First-principles data

- monoclinic Gd2HgO4 [C2/m, No. 12]: r²SCAN (remark: the magnetic order is undecided) net spin moment 0.00 Bohr magnetons per atom
- monoclinic Ba3LaO4 [C2/m, No. 12]: r²SCAN formation energy per atom -2.81 eV per atom
- tetragonal Fe2Ir [I4/mmm, No. 139]: r²SCAN formation energy per atom -0.17 eV per atom
- rhombohedral Mg2Ni3P [R-3m, No. 166], (0001) surface plane, NSP calculation: r2SCAN+rVV10 workfunction 3.44 eV
- tetragonal Al5IrSc [P4/mmm, No. 123], (112) surface plane: the study of adsorption in HSE06+D4 (starting from r2SCAN's structures) Cl adsorption energy (HSE06+D4) -2.21 eV
- LaAu2Ga2 [P4/nmm], (100) surface: r²SCAN workfunction 4.04 eV
- tetragonal FeHf4Sn2 [I4/mcm, No. 140], (110) surface plane: r²SCAN workfunction 4.58 eV
- triclinic In5Sb3SnTe [P1, No. 1], interstitial chlorine atom: a hydrogen-like model (on r2SCAN+rVV10's band mass) (remark: a hydrogen-like estimate) defect donor level below the conduction band edge 0.00 eV, ionisation energy of the defect's deepest level with respect to the closer band edge 0.00 eV
- tetragonal Fe3Mn13 [P4/mmm, No. 123]: r²SCAN ρ_calc 6.91 g/cm3, ΔE vs. competing phases 55 meV/atom, E_coh 3.44 eV per atom, density of states at the Fermi level 0.50 per eV per atom
- hexagonal AgSi2Th2Zn [P-6m2, No. 187]: r2SCAN+rVV10 net spin moment 0.00 Bohr magnetons per atom
- hexagonal Al3Nb2Pt [P63/mmc, No. 194], (10-10) surface plane: r2SCAN+rVV10 workfunction 4.08 eV
- tetragonal BiIn [P4/nmm, No. 129], (001) surface plane: learned potential, on a structure that it relaxed and DFT didn't E_ads(O) from an ML potential on its own relaxed geometry without DFT relaxation 0.80 eV